Simulation summary

YNiHgGe2 in I-4m2, on the lattice of YNiHgSi2 / r2SCAN / lowest optical phonon frequency at Γ (imaginary shown as negative) 18.22 1/cm
Ti6Ga2C in P4/mmm, +1% uniaxial strain along [001] / PET-MAD-S 1.6 (machine-learned potential) / lowest optical phonon frequency at Γ (imaginary shown as negative) 123.6 1/cm
Ag$_{2}$ScInS$_{4}$ in I$\bar{4}$, no. 82, +2.4% shear strain between [001] and [100] / r2SCAN / lowest optical phonon frequency at Γ (imaginary shown as negative) 31.80 1/cm / average ε$_{∞}$ 6.004 / directionally averaged long-wavelength refractive index 2.450
WMo2Cr in F-43m, -2.25% biaxial strain in the (001) plane, other dimensions held / PBEsol / lowest optical phonon frequency at Γ (imaginary shown as negative) 193.7 1/cm
YGa$_{2}$Si$_{2}$ in C2/m, no. 12 / PBEsol / lowest optical phonon frequency at Γ (imaginary shown as negative) 53.36 1/cm
Sr2AsI in R-3m / r2SCAN / lowest optical phonon frequency at Γ (imaginary shown as negative) 57.09 1/cm
Ti$_{4}$CuInC$_{2}$ in P$\bar{6}$m2, no. 187 / PBEsol / lowest optical phonon frequency at Γ (imaginary shown as negative) 48.80 1/cm
Zn3IrSn8 in Pm-3m / r2SCAN / lowest optical phonon frequency at Γ (imaginary shown as negative) 50.81 1/cm
TiNiCuIn in F-43m / PET-OMat-S (machine-learned potential) / lowest optical phonon frequency at Γ (imaginary shown as negative) 129.8 1/cm
ZrRuCu$_{2}$ in P4/mmm, no. 123 / PET-OMat-S (machine-learned potential) / lowest optical phonon frequency at Γ (imaginary shown as negative) 151.4 1/cm
TaRh$_{2}$ in Cmmm, no. 65 / PBEsol / lowest optical phonon frequency at Γ (imaginary shown as negative) 91.81 1/cm
Al$_{2}$RuCu in Fm$\bar{3}$m, no. 225 / PBEsol / lowest optical phonon frequency at Γ (imaginary shown as negative) 155.7 1/cm / λ 0.348 / electronic mean free path at T = 300 K 9.549 nm
MgZnS2 in I-42d, +3% uniaxial strain along [110] / PET-OMat-S (machine-learned potential) / lowest optical phonon frequency at Γ (imaginary shown as negative) 99.38 1/cm
BiSbAlS4Cl in Cm / rVV10 / lowest optical phonon frequency at Γ (imaginary shown as negative) 47.71 1/cm
BaCa$_{2}$S$_{3}$ in Immm, no. 71 / LDA / lowest optical phonon frequency at Γ (imaginary shown as negative) 90.39 1/cm
Sc$_{2}$HfInC in P4/mmm, no. 123, +1% uniaxial strain along [110] / PBEsol / lowest optical phonon frequency at Γ (imaginary shown as negative) 119.5 1/cm
LaCu2Ag3 in P6/mmm / SevenNet-l3i5 (machine-learned potential) / lowest optical phonon frequency at Γ (imaginary shown as negative) 28.58 1/cm
PbHfSe$_{3}$ in P$\bar{1}$, no. 2 / PET-MAD-S 1.6 (machine-learned potential) / lowest optical phonon frequency at Γ (imaginary shown as negative) 32.55 1/cm
TaCo2B2 in I4/mmm, -1.5% biaxial strain in the (110) plane / PBEsol / lowest optical phonon frequency at Γ (imaginary shown as negative) 162.7 1/cm
Ba$_{2}$RuInO$_{6}$ in Fm$\bar{3}$m, no. 225 / r2SCAN (remark: not the ground state) / lowest optical phonon frequency at Γ (imaginary shown as negative) 72.32 1/cm
Nb$_{3}$Rh in Pm$\bar{3}$n, no. 223, +2% biaxial strain in the (111) plane, other dimensions held / HSE06 / lowest optical phonon frequency at Γ (imaginary shown as negative) 103.4 1/cm
RbKZnSn in P2$_{1}$/m, no. 11, +1.2% biaxial strain in the (001) plane / PBEsol / lowest optical phonon frequency at Γ (imaginary shown as negative) 43.12 1/cm
MnRh$_{2}$Ga in Fm$\bar{3}$m, no. 225, +0.75% uniaxial strain along [001] / MACE-MPA-0 (machine-learned potential) / lowest optical phonon frequency at Γ (imaginary shown as negative) 180.6 1/cm
SrLa2Hg3 in P4/mmm, +1.5% shear strain between [100] and [001] / PET-MAD-S 1.6 (machine-learned potential) / lowest optical phonon frequency at Γ (imaginary shown as negative) 38.29 1/cm